Computed values

- HoMo6S8 (space group R-3, No. 148): DFT (r2SCAN) (remark: metallic, and in good metals electrons carry most of the heat) bulk over shear modulus 2.05, longitudinal sound speed 5.13 km/s, transverse sound speed 2.79 km/s, mean sound speed 3.11 km/s, Debye temperature 353 K, minimum lattice thermal conductivity 0.86 W/(m K)
- Sc3Pt2Zn (space group P-3m1, No. 164): DFT (r2SCAN) bulk over shear modulus 3.27, longitudinal sound speed 4.29 km/s, transverse sound speed 2.00 km/s, mean sound speed 2.25 km/s, Debye temperature 256 K, minimum lattice thermal conductivity 0.67 W/(m K)
- CrMnAl24 (space group C2/m): DFT (r2SCAN) (remark: metallic, and in good metals electrons carry most of the heat) bulk over shear modulus 1.23, longitudinal sound speed 7.50 km/s, transverse sound speed 4.68 km/s, mean sound speed 5.16 km/s, Debye temperature 610 K, minimum lattice thermal conductivity 1.5 W/(m K)
- LaCe5N6 (space group C2/m, No. 12): DFT (r2SCAN) (remark: metallic, and in good metals electrons carry most of the heat) bulk over shear modulus 1.58, longitudinal sound speed 5.42 km/s, transverse sound speed 3.18 km/s, mean sound speed 3.52 km/s, Debye temperature 410 K, minimum lattice thermal conductivity 1.0 W/(m K)
- ZrPtIn (space group P-62m): DFT (r2SCAN) (remark: metallic, and in good metals electrons carry most of the heat) bulk over shear modulus 2.33, longitudinal sound speed 4.61 km/s, transverse sound speed 2.41 km/s, mean sound speed 2.69 km/s, Debye temperature 298 K, minimum lattice thermal conductivity 0.72 W/(m K)
- BaZnSi3O8 (space group P-1, No. 2): DFT (r2SCAN) bulk over shear modulus 2.55, longitudinal sound speed 5.87 km/s, transverse sound speed 2.98 km/s, mean sound speed 3.34 km/s, Debye temperature 407 K, minimum lattice thermal conductivity 1.1 W/(m K)
- Ca3Cu2Ge2P4 (space group P-3m1): r2SCAN+rVV10 (remark: metallic, and in good metals electrons carry most of the heat) bulk over shear modulus 2.78, longitudinal sound speed 4.69 km/s, transverse sound speed 2.31 km/s, mean sound speed 2.60 km/s, Debye temperature 283 K, minimum lattice thermal conductivity 0.70 W/(m K)
- Rb2NaGaSb2 (space group Ibam, No. 72): r2SCAN+rVV10 bulk over shear modulus 1.80, longitudinal sound speed 2.93 km/s, transverse sound speed 1.66 km/s, mean sound speed 1.84 km/s, Debye temperature 169 K, minimum lattice thermal conductivity 0.33 W/(m K)
- BaLaPd2Ga2 (space group P-3m1): DFT (r2SCAN) (remark: metallic, and in good metals electrons carry most of the heat) bulk over shear modulus 5.49, longitudinal sound speed 3.31 km/s, transverse sound speed 1.27 km/s, mean sound speed 1.44 km/s, Debye temperature 146 K, minimum lattice thermal conductivity 0.38 W/(m K)
- MnFeP2 (space group Pmc2_1, No. 26): DFT (r2SCAN) (remark: metallic, and in good metals electrons carry most of the heat) bulk over shear modulus 1.16, longitudinal sound speed 7.25 km/s, transverse sound speed 4.60 km/s, mean sound speed 5.06 km/s, Debye temperature 661 K, minimum lattice thermal conductivity 1.8 W/(m K)
- Cr3Al8 (space group C2/m, No. 12): DFT (r2SCAN) (remark: metallic, and in good metals electrons carry most of the heat) bulk over shear modulus 1.20, longitudinal sound speed 7.37 km/s, transverse sound speed 4.63 km/s, mean sound speed 5.10 km/s, Debye temperature 618 K, minimum lattice thermal conductivity 1.5 W/(m K)
- Ca2Rh2Ga3Sn (space group Cm, No. 8): DFT (r2SCAN) (remark: metallic, and in good metals electrons carry most of the heat) bulk over shear modulus 1.99, longitudinal sound speed 4.15 km/s, transverse sound speed 2.28 km/s, mean sound speed 2.54 km/s, Debye temperature 279 K, minimum lattice thermal conductivity 0.66 W/(m K)
- Nb2WFe (space group P4/mmm, No. 123): DFT (r2SCAN) (remark: metallic, and in good metals electrons carry most of the heat) bulk over shear modulus 3.14, longitudinal sound speed 5.03 km/s, transverse sound speed 2.38 km/s, mean sound speed 2.68 km/s, Debye temperature 317 K, minimum lattice thermal conductivity 0.86 W/(m K)
- Sc6AuAs2Se3 (space group C2/m, No. 12): DFT (r2SCAN) (remark: metallic, and in good metals electrons carry most of the heat) bulk over shear modulus 1.97, longitudinal sound speed 5.03 km/s, transverse sound speed 2.77 km/s, mean sound speed 3.09 km/s, Debye temperature 334 K, minimum lattice thermal conductivity 0.78 W/(m K)
- SrSn3Br8 (space group R-3m, No. 166): r2SCAN+rVV10 bulk over shear modulus 2.32, longitudinal sound speed 2.48 km/s, transverse sound speed 1.30 km/s, mean sound speed 1.45 km/s, Debye temperature 133 K, minimum lattice thermal conductivity 0.27 W/(m K)
- KSmSe2 (space group R-3m, No. 166): r2SCAN+rVV10 bulk over shear modulus 1.55, longitudinal sound speed 3.94 km/s, transverse sound speed 2.32 km/s, mean sound speed 2.57 km/s, Debye temperature 247 K, minimum lattice thermal conductivity 0.50 W/(m K)